DFT results

compound, case, theory, remark, result
"Si0.5Ge0.5(100)-(2×1), with one H on each dimer atom", "etch step (*Ge)SiH3 + *Ge-H → *Ge + *Ge + SiH4(g) (SiH4 leaving, with a neighbour's H; once the site has reacted with 2 H2), at the Si that starts bonded to H at 1.48, H at 1.48, H at 1.49 and Ge at 2.39 Å, whose 2.39 Å bond breaks, 1.22 nm² cell", transition-state theory on RPBE//r2SCAN+rVV10, r2SCAN+rVV10 missed its lab check on barriers; one random arrangement of the alloy, log10 of the rate constant of crossing the barrier in s⁻¹ (25 °C) -5.5; log10 of the rate constant of crossing the barrier in s⁻¹ (250 °C) 2.9; log10 of the rate constant of crossing the barrier in s⁻¹ (600 °C) 7.4
reaction Ni(acac)2(g) + 3/2 HCHO(g) → Ni(s) + 3 C2H2(g) + 11/2 CO(g) + 11/2 H2(g), acac: acetylacetonate, rev-vdW-DF2, "this method missed its lab check, putting depositions too far uphill", electronic reaction energy 13.99 eV; reaction free energy with each gas at 1 bar (200 °C) 4.37 eV; reaction free energy with each gas at 1 bar (300 °C) 2.71 eV; reaction free energy with each gas at 1 bar (400 °C) 1.05 eV
amorphous Ga2O3, "O atom (bonded to 3 Ga at 1.82 to 1.95 Å), defect-free, quenched sample 7", r2SCAN with semicore states, such values missed their lab check; a learned potential made the glass, quadrupole coupling C_Q of ¹⁷O 6.29 MHz
interstitial O near the interface of amorphous SiO2 on amorphous InGaZnO4, "1.8 Å into the amorphous InGaZnO4 from interface 1, bonded to 1 In + 1 Si + 1 Zn at charge +2, bonded to 1 In + 1 Si + 1 Zn at charge -2", HSE06, one site in one model; the defect moves or rebonds away from this site, "net spin moment (charge state +1) 1 μB; length of the O atom's shortest bond, to Si (charge state +1) 1.648 Å; intrinsic atomic orbital (IAO) charge of the O atom (charge state +1) -0.98 e; largest Hirshfeld spin of one atom, on O (charge state +1) 0.48 μB"